Computed values

initially bare TiN(100), then modified (N replaced by O: 5.6 per nm²), recoil ejection of TiO from the surface, kick along the outward normal to the group TiO as a whole with ligands that it shared with its neighbours, which has 3 Ti-N, 1 Ti-O and 4 O-Ti bonds to the surface and whose Ti lies 0.27 Å below the highest atom, 0.71 nm² cell at 0 K / r2SCAN molecular dynamics (remark: not checked against measurements) / estimated asymptotic outward kinetic energy of TiO for an initial recoil energy of 11.17 eV 0.59 eV / estimated asymptotic outward kinetic energy of TiO for an initial recoil energy of 11.83 eV 1.43 eV / estimated asymptotic outward kinetic energy of TiO for an initial recoil energy of 13.27 eV 2.97 eV / estimated asymptotic outward kinetic energy of TiO for an initial recoil energy of 16.7 eV 6.43 eV